Computed values

YSeCl (space group Pnma, orthorhombic) | r²SCAN+D4 | magnetic moment per atom 0.00 μB/atom
InCd2Ca (space group P4/mmm, tetragonal) | GGA-PBEsol | magnetic moment per atom 0.00 μB/atom
LiMoO2(AsO4) (space group Pna21) | r²SCAN | magnetic moment per atom 0.00 μB/atom
CaBr2 (space group Pbcn) | r²SCAN+rVV10 | magnetic moment per atom 0.00 μB/atom
CePdGe (space group Pnma) | r²SCAN | magnetic moment per atom 0.00 μB/atom
SrCu4As2 (space group R-3m) | r²SCAN | magnetic moment per atom 0.00 μB/atom
β′-AgMg | GGA-PBE | magnetic moment per atom 0.00 μB/atom
Ru2FeTi (space group Fm-3m, cubic) | r²SCAN (remark: the magnetic order is undecided) | magnetic moment per atom 1.03 μB/atom
NaICl4 (space group I4/mcm, tetragonal) | r²SCAN | magnetic moment per atom 0.00 μB/atom
TlAu3K2 (space group P6_3/mmc, hexagonal) | GGA-PBEsol | magnetic moment per atom 0.00 μB/atom
InTi3 (space group Pm-3m, cubic) | r²SCAN | magnetic moment per atom 1.16 μB/atom
β-Sn (space group I41/amd) | r²SCAN | magnetic moment per atom 0.00 μB/atom
ZrMg3N2 (space group P-3m1, trigonal) | r²SCAN | magnetic moment per atom 0.00 μB/atom
Bi2Tl2Ag (space group Amm2, orthorhombic) | r²SCAN | magnetic moment per atom 0.00 μB/atom
BiCa3O (space group Pm-3m, cubic) | r²SCAN (remark: the magnetic order is undecided) | magnetic moment per atom 0.03 μB/atom
TcTiP (space group Pnma, orthorhombic) | GGA-PBE | magnetic moment per atom 0.00 μB/atom
KNaH2 (space group R-3m) | rev-vdW-DF2 | magnetic moment per atom 0.00 μB/atom
InCu (space group P6_3/mmc, hexagonal) | r²SCAN | magnetic moment per atom 0.00 μB/atom
HgAg2SI2 (space group Cmc2_1, orthorhombic) | r²SCAN+rVV10 | magnetic moment per atom 0.00 μB/atom
Au4O(SO4) (space group P-4) | r²SCAN | magnetic moment per atom 0.00 μB/atom
Sr2Ir5B4 (space group Fmmm) | r²SCAN | magnetic moment per atom 0.00 μB/atom
RaSr3 (space group P63/mmc) | GGA-PBEsol | magnetic moment per atom 0.00 μB/atom
GaInLa6 (space group Pm, monoclinic) | r²SCAN+rVV10 | magnetic moment per atom 0.00 μB/atom
BaMgC2O6 (space group R-3, rhombohedral) | r²SCAN | magnetic moment per atom 0.00 μB/atom